Computed values

Compound; Space group; Case; Theory; Remark; Surface energy per unit area [J m-2]
AuInSn2(110) slab; P4/mmm; 4.8 Å slab; r2SCAN meta-GGA; doubtful: it includes the strain energy of another functional's geometry; 0.35